{"formula": "GdCd7Zn8AsTe7Se8", "sg": "Cm", "xc": "r2SCAN+rVV10", "modulus of rigidity (G) [GPa]": 16, "Young's modulus [GPa]": 43}
{"formula": "HfZrO4", "sg": "P21/c", "xc": "r2SCAN", "modulus of rigidity (G) [GPa]": 117, "Young's modulus [GPa]": 301}
{"formula": "CaY2Te4", "sg": "R-3m", "xc": "r2SCAN+rVV10", "modulus of rigidity (G) [GPa]": 17, "Young's modulus [GPa]": 43}
{"formula": "Hf5N2", "sg": "C2/c", "xc": "r2SCAN", "modulus of rigidity (G) [GPa]": 88, "Young's modulus [GPa]": 226}